Simulation summary

crystal & symmetry & case & theory & remark & result \\
\hline
HfTeHI & R3m & 2D sheet, 1 layer & rVV10 & doubtful & ionization potential 4.50 eV \\
Al$_4$PtCu$_7$Ru$_2$ & Amm2 & - & r²SCAN & - & volume 13.1 Å³ per atom \\